DFT results

Formula; System; Theory; Remark; C_Q(¹¹⁵In) [MHz]
amorphous InGaZnO4 of low density (5.24 g/cm³); In atom (bonded to 6 O at 2.08 to 2.26 Å), defect-free, quenched sample 6; HSE06 on r2SCAN geometries; "such values missed their lab check, which had only other elements; a learned potential made the glass"; -219